DFT results

PBEsol on HSE06 geometries gives the (Sr_Hf–F_O) defect complex in hafnium(IV) oxide (Pca2_1) (charge 0, spin 1/2, on the O site with 3 Hf at a mean 2.10 Å, about C1 symmetry, nucleus: Hf with 7 O at 2.02 to 2.27 Å, 2.08 Å from the atom with the most spin) (remark: this charge is never the stable one; the electron may be partly the host's own; the isotropic part lacks core polarization) a ¹⁷⁷Hf Fermi contact hyperfine interaction of -18.5 MHz and a ¹⁷⁷Hf dipolar HFC A_dip (A∥ = A_iso + 2A_dip) of -0.71 MHz.